DFT results

trigonal CdPb2Se3 (P-3m1)
functional: DFT-LDA
lowest optical-branch frequency at the BZ center (negative for an imaginary mode): 52.48 1/cm

tetragonal Cd2Sn2Sr (I4/mmm)
functional: DFT-LDA
lowest optical-branch frequency at the BZ center (negative for an imaginary mode): -45.86 1/cm

BaZrV2O8 (P-3m1)
functional: GGA-PBEsol
lowest optical-branch frequency at the BZ center (negative for an imaginary mode): -31.69 1/cm
average high-frequency dielectric constant: 4.035
mean long-wavelength refractive index: 2.009

rhombohedral Al5As4Bi3In2 (R3m), -1.6% uniaxial strain along [1-100]
functional: GGA-PBEsol
lowest optical-branch frequency at the BZ center (negative for an imaginary mode): 15.17 1/cm

In3BP4 (P-4m2)
functional: PET-OMAD-S (machine-learned potential)
lowest optical-branch frequency at the BZ center (negative for an imaginary mode): 50.20 1/cm
lattice thermal conductivity at 300 K, averaged over x, y and z: 10.12 W/mK
in-plane (⊥ c) lattice thermal conductivity at 300 K: 10.80 W/mK
c-axis phonon thermal conductivity κ_ph at T = 300 K: 8.762 W/mK
directionally averaged lattice thermal conductivity at 300 K without isotope scattering: 10.16 W/mK

rhombohedral Bi2NaO6Ta (R3)
functional: GGA-PBEsol
lowest optical-branch frequency at the BZ center (negative for an imaginary mode): 83.06 1/cm
average high-frequency dielectric constant: 5.596
mean long-wavelength refractive index: 2.366
signed birefringence (n_ε − n_ω): -0.118

orthorhombic Ge2Sc (Cmcm), +1.2% uniaxial strain along [001]
functional: DFT-LDA
lowest optical-branch frequency at the BZ center (negative for an imaginary mode): 89.74 1/cm

tetragonal GaVZr (P4/nmm), on the lattice of ZrVSi
functional: PET-OMAD-S (machine-learned potential)
lowest optical-branch frequency at the BZ center (negative for an imaginary mode): 109.6 1/cm

chalcopyrite CuInTe2, -1.5% biaxial strain in the (110) plane
functional: HSE
lowest optical-branch frequency at the BZ center (negative for an imaginary mode): 49.95 1/cm

tetragonal Pt8Ta (I4/mmm), +1.6% uniaxial strain along [100], other dimensions held
functional: r²SCAN
lowest optical-branch frequency at the BZ center (negative for an imaginary mode): 78.11 1/cm

monoclinic PS2ScSe2 (C2)
functional: DFT-LDA
lowest optical-branch frequency at the BZ center (negative for an imaginary mode): 62.48 1/cm

monoclinic Ga2Ge3InLa3Y3 (C2), -3% biaxial strain in the (001) plane
functional: GGA-PBEsol
lowest optical-branch frequency at the BZ center (negative for an imaginary mode): 62.83 1/cm